HSE06 on r²SCAN geometries run on amorphous InGaZnO4 (cooled at 3 K/ps), O atom (bonded to 2 In, 1 Ga and 1 Zn; 3.77 Å from the defect) at an O vacancy (charge +2; the missing O was bonded to 3 In; nearest metals In at 2.2 Å, In at 2.3 Å, In at 2.4 Å, Zn at 2.8 Å and Ga at 3.4 Å) (remark: such values missed their lab check; a learned potential made the glass; includes a lasting rearrangement of the glass) finished: C_Q (e²qQ/h) of ¹⁷O = -2.99 MHz